DFT results

According to MACE-MPA-0 (machine-learned potential), LaAu2BiS4 (P2/m, No. 10) (remark: doubtful: it relaxed to a cell whose proportions differ from the given one's by over 8%; without LO-TO splitting) has a top zone-centre optical mode of 264 1/cm.
At the MACE-MPA-0 (machine-learned potential) level, Mn3MoO6 (R-3) (remark: without LO-TO splitting) shows a top zone-centre optical mode of 718 1/cm.
At the r2SCAN+D3(BJ) level, C2H16Ga9N (P21, No. 4) (remark: without LO-TO splitting) shows a top zone-centre optical mode of 3101 1/cm.
According to MACE-MPA-0 (machine-learned potential), BaLa2O4 (Fd-3m, No. 227) (remark: without LO-TO splitting) has a top zone-centre optical mode of 458 1/cm.
At the PET-OMat-S (machine-learned potential) level, Ti6W5Ru (Immm, No. 71) (remark: without LO-TO splitting) shows a top zone-centre optical mode of 266 1/cm.
According to r2SCAN meta-GGA, AsGaO2S (P4mm, No. 99) (remark: without LO-TO splitting) has a top zone-centre optical mode of 607 1/cm.
According to MACE-MPA-0 (machine-learned potential), NiIn5 (P4/mmm) (remark: without LO-TO splitting) has a top zone-centre optical mode of 131 1/cm.
At the PET-MAD-S 1.6 (machine-learned potential) level, ScTa2Al4 (I4/mmm) (remark: without LO-TO splitting) shows a top zone-centre optical mode of 409 1/cm.
At the DFT (PBEsol) level, Pt2CuAl4 (C2/m, No. 12) (remark: without LO-TO splitting) shows a top zone-centre optical mode of 360 1/cm.
According to EAM (force field), Co2Cu4Al (C2/m, No. 12) (remark: doubtful: it relaxed to a cell whose proportions differ from the given one's by over 8%; without LO-TO splitting) has a top zone-centre optical mode of 300 1/cm.
According to r2SCAN+D3(BJ)-ATM, C6H4F4Br2P2 (P-1, No. 2) (remark: without LO-TO splitting) has a top zone-centre optical mode of 3147 1/cm.
At the SevenNet-0 (machine-learned potential) level, Fe5Ni4Si3 (Imm2, No. 44) (remark: without LO-TO splitting) shows a top zone-centre optical mode of 344 1/cm.